At the PET-OMat-S (machine-learned potential) level, the (0 1 0) face of caesium sulfide (Cs$_2$S) [Pnma, no. 62] (13.2 Å film) shows an E$_{surf}$ of 0.16 J m-2.
According to r2SCAN+SOC, a neutral Al vacancy (site 3 of 4) in ZrCu$_4$Al$_8$ [Immm, no. 71] (26-atom cell, from the pure elements) (remark: doubtful: it includes the strain energy of another functional's geometry) has a defect formation enthalpy ΔH$_f$ of 0.33 eV.
According to SevenNet-0 (machine-learned potential), Ca$_2$RhN$_2$ [I4/mmm, no. 139] has an elastic modulus C$_{44}$ of 23.18 GPa, a Hill-averaged Poisson ratio of 0.287, a v$_L$ (polycrystal) of 4.774 km/s, a transverse sound velocity v$_t$ of the polycrystalline aggregate of 2.608 km/s and a Debye temperature from elastic constants of 342.1 K.
At the HISS level, HfZr$_2$Ru$_3$ [P$\bar{3}$m1, no. 164] shows a D(E) averaged from about 0.4 eV below to about 0.4 eV above E$_F$ of 0.144 states/eV per atom.